Calculated properties

When the point defect V_Cd^0 (site 1 of 3) in ordered Cd0.375Zn0.625Se (Pmm2) (32-atom cell) is calculated with HSE, the calculated widest gap in the density of states around E_F is 1.811 eV and the calculated occupied-unoccupied gap is 0.000 eV.

When europium oxybromide (EuOBr) (P4/nmm) is calculated with r²SCAN (remark: doubtful: it includes the strain energy of another functional's geometry), the formation energy is -2.80 eV/atom.

We ran r²SCAN on Sc3Ru2Ni (P4/mmm) and found that its atomic volume is 16.1 Å³/atom.

When the point defect Ta_Sc in ScAg3Al2 (P63/mmc) (1 in 6) is calculated with GGA-PBEsol, the density of states within about 0.4 eV of the Fermi energy is 0.436 states/eV per atom.

When V2Te (P4/nmm) is calculated with HSE12, the density of states within about 0.4 eV of the Fermi energy is 0.511 states/eV per atom.

When Pb4Sn3Se2Te5 (Cm) is calculated with r²SCAN (remark: doubtful: the cell may not be fully relaxed), the lattice parameter a is 7.789 Å and the c-axis lattice parameter is 25.85 Å.

We ran HSE on cesium peroxide (CsO) (Cmce) and found that its lattice parameter a is 7.554 Å, its b-axis length is 7.768 Å, its c-axis lattice parameter is 7.231 Å, its density ρ is 4.662 g/cm3, its ⟨d_NN⟩ is 2.216 Å and its separation of the closest pair of atoms is 1.473 Å. When CsO (Immm) is measured, the density is 4.74 g/cm³ (powder, X-ray density).

We ran r²SCAN on ordered Mg0.5Zn0.5Te (I-42d) and found that its formation energy is -0.80 eV/atom.

We ran r²SCAN on O substituting for F (site 1 of 5) in NaHf2VF11 (C2/m) (1 in 22) and found that its substitutional energy is 0.80 eV.

When the point defect V_Te^0 (next to 3 Cd and 3 Pb) in Pb2CdSeTe2 (P3m1) (24-atom cell) is calculated with M06-SX, the calculated widest gap in the density of states around E_F is 0.636 eV and the calculated occupied-unoccupied gap is 0.290 eV.

We ran AM05 on the point defect Al_Co in Ta2Co (I4/mcm) (1 in 8) (remark: doubtful: it includes the strain energy of another functional's geometry) and found that its substitutional energy is 0.88 eV.

When C substituting for N (7-fold site) in Li4Sr3Si2N6 (C2/m) (1 in 18) is calculated with r²SCAN, the calculated widest gap in the density of states around E_F is 1.253 eV and the calculated occupied-unoccupied gap is 0.791 eV.